Calculated properties

1. theta-Al₂O₃, defect pair of an O vacancy and substitutional Si on the Al site, charge 0, spin 1/2, on the Al site with 4 O at a mean 1.77 Å and the O site with 3 Al at a mean 1.79 Å, about C1 symmetry: r²SCAN on HSE06 geometries total aluminum spin population 0.54 electrons, total oxygen spin population 0.31 electrons, total silicon spin population 0.15 electrons
2. 4H-SiC (space group P6₃mc), defect pair of substitutional Mg on the Si site and substitutional Al on the Si site, 4H polytype, charge -1, spin 1, on the hexagonal site of Si and the quasi-cubic site of Si, about Cs symmetry: r²SCAN on HSE06 geometries total aluminum spin population 0.01 electrons, total carbon spin population 1.84 electrons, total magnesium spin population 0.11 electrons, total silicon spin population 0.04 electrons
3. wurtzite AlN, substitutional Pd on the Al site, charge +2, spin 1/2, about Cs symmetry: PBEsol on HSE06 geometries total aluminum spin population 0.05 electrons, total nitrogen spin population 0.60 electrons, total palladium spin population 0.34 electrons
4. HfZrO4 (space group Pc), Al on Zr's site next to Si on Hf's site, polar orthorhombic phase, Hf and Zr in alternate (001) planes, charge 0, spin 1/2, about C1 symmetry: HSE06 (remark: a lower, rearranged state exists) total aluminum spin population 0.00 electrons, total hafnium spin population 0.00 electrons, total oxygen spin population 1.02 electrons, total silicon spin population -0.01 electrons, total zirconium spin population -0.01 electrons
5. monoclinic HfO2 (space group P21/c), Al on Hf's site next to Ta on Hf's site, charge +1, spin 1/2, about C1 symmetry: DD-PBE0 on HSE06 geometries (remark: a lower, rearranged state exists) total aluminum spin population -0.01 electrons, total hafnium spin population -0.02 electrons, total oxygen spin population 1.03 electrons, total tantalum spin population 0.00 electrons